Task: estimate the rev-vdW-DF2 result for SiF3 adsorbed on Ru/Si-terminated CsCl-type RuSi(110) precovered with 12.3 F per nm² (0.97 nm² cell) (remark: the surface itself rearranges; the layer rearranges into a lower form than its reference; an adsorbed state may be short-lived; the layer has a lower arrangement that the search missed; may include a further rebuilding of the surface).
Answer: shortest Si-Ru distance (adsorbate Si, surface Ru) 2.45 angstrom and maximum F–Si bond distance in the adsorbate 1.63 angstrom